A surface O atom (bonded to Si, and to Mo of the adsorbate; 0.4 Å below the adsorbate-free surface's top heavy atom) beside the adsorbed product of the step O-MoCl4* + AlHMe2 → O-MoHCl3* + AlMe2Cl (earlier: MoCl5 binds at O-H and loses Cl as HCl) on α-cristobalite SiO2(101) slab with single (Q3) silanols at a coverage of 4.9 nm⁻² (coverage = 0.61/nm2) was studied in r²SCAN on r²SCAN+rVV10 geometries (remark: the product may have lower forms), where its ground-state QTAIM charge of O equals -1.24 e and its net Bader charge of the core-ionized oxygen atom, core-hole charge included equals -0.78 e.